Within DFT-PBEsol, InAlN2 in R-3m (+2.4% biaxial strain in the (0001) plane) is found to have a theoretical lowest direct bandgap of 1.932 eV. Measurements on Al0.5In0.5N (alloy, wurtzite, P63mc) find an optical gap of 2.56 eV (film, sputtered on sapphire, degenerate n-type 10^20-10^21 cm-3, Burstein-Moss shifted).
LiSbSe2 in R-3m was studied in B1WC, where its theoretical lowest direct bandgap equals 1.215 eV.
Within M05, ordered MgS0.5Se0.5 in P-4m2 (ε_biax = +0.5% in the (100) plane) is found to have a theoretical lowest direct bandgap of 5.257 eV.
Sr2NCl in R-3m was studied in EV93, where its theoretical lowest direct bandgap equals 2.232 eV.
Within DFT-HSE06, ordered W0.75Mo0.25Se2 in P-6m2 is found to have a theoretical lowest direct bandgap of 1.629 eV.
Within DFT-r2SCAN, Rb5LiSOTe in P4mm is found to have a theoretical lowest direct bandgap of 1.726 eV.
Within mBJ, SrGeTeO6 in P312 is found to have a theoretical lowest direct bandgap of 5.447 eV.
Within DFT-HSE06, ordered GeSe0.5Te0.5 in R3m (ε_[1-100] = +3%, uniaxial) is found to have a theoretical lowest direct bandgap of 1.447 eV.